Calculated properties

TiSiC2 (P63mc), +2% biaxial strain parallel to (0001) by PBE → theoretical band gap 1.06 eV
ordered Na0.75Li0.25S (P-3m1), -2.4% biaxial strain parallel to (0001) by GW (G0W0 from PBE) → theoretical band gap 2.71 eV
CdMg5O6 (P3m1), pressure: 8 GPa by HSE06@PBE → theoretical band gap 2.65 eV
Cd2SSe (P3m1), +2.4% biaxial strain in the (10-10) plane by HSE06@PBE → theoretical band gap 1.21 eV
Mg3Sn3S5Se (P3m1) by HSE06@PBE → theoretical band gap 0.38 eV
CuBr (F-43m), lattice fixed to that of CuCl by PBE → theoretical band gap 0.71 eV; vs lab value: unstrained CuBr (γ, cubic, F-43m): band gap 3.08 eV (direct, at low temperature)
KNaMg2As2 (P4mm), -1.5% biaxial strain in the (100) plane by PBE → theoretical band gap 0.90 eV
ordered In0.75Al0.25N (Pc), +1% biaxial strain parallel to (001) by PBEsol → theoretical band gap 0.32 eV